DFT results

compound; symmetry; method; remark; result
Mg3ZnSe2Te2; #38; MN15-L; doubtful; reciprocal of the direction-averaged inverse hole effective mass 0.465 m₀
MgCd3Se2Te2; Amm2; r2SCAN meta-GGA; -; reciprocal of the direction-averaged inverse hole effective mass 0.289 m₀
In4AlAs2Sb3; #8; HSE06 hybrid DFT; -; reciprocal of the direction-averaged inverse hole effective mass 0.081 m₀
NaCdP; #194; r2SCAN meta-GGA; -; reciprocal of the direction-averaged inverse hole effective mass 0.146 m₀
Ca3GeF2; #63; optB86b-vdW; -; reciprocal of the direction-averaged inverse hole effective mass 0.328 m₀
TaBiO5; #85; r2SCAN+D3(BJ); -; reciprocal of the direction-averaged inverse hole effective mass 1.959 m₀
Zn3PBrI2; Pm; r2SCAN+SOC; -; reciprocal of the direction-averaged inverse hole effective mass 0.431 m₀
LiBiTe2; #166; DFT (PBEsol); -; "reciprocal of the direction-averaged inverse hole effective mass 0.920 m₀; polycrystalline shear modulus in the Voigt-Reuss-Hill approximation 20.60 GPa; Hill Young's modulus E_H 51.45 GPa; C11 66.59 GPa; C12 19.75 GPa"
NaLaIn2I6; #146; DFT (PBEsol); -; "reciprocal of the direction-averaged inverse hole effective mass 1.113 m₀; polycrystalline shear modulus in the Voigt-Reuss-Hill approximation 3.08 GPa; Hill Young's modulus E_H 8.60 GPa; C11 19.71 GPa; C12 15.10 GPa"
Cu2InAlSSe3; #1; HLE17; -; reciprocal of the direction-averaged inverse hole effective mass 0.590 m₀
Cs2Rb2OBr2; #139; mBEEF; doubtful; reciprocal of the direction-averaged inverse hole effective mass 1.553 m₀
Mg3CdO4; #166; PBEsol+D3(BJ)+U; doubtful; reciprocal of the direction-averaged inverse hole effective mass 0.947 m₀
Ca3AtI5; #146; r2SCAN+D3(BJ); -; "reciprocal of the direction-averaged inverse hole effective mass 0.735 m₀; highest phonon frequency at q = 0 for the cell used in the calculation 205.9 cm-1; formation energy referenced to the P-3m1 phases of CaAt2 and CaI2 0.577 meV per atom"
LaYLuAlO6; #146; DFT (PBEsol); doubtful; reciprocal of the direction-averaged inverse hole effective mass 1.634 m₀
Sr2SeI2; P-3m1; r2SCAN+D4; -; reciprocal of the direction-averaged inverse hole effective mass 0.777 m₀
AuBiW2O8; #2; rVV10; doubtful; reciprocal of the direction-averaged inverse hole effective mass 2.941 m₀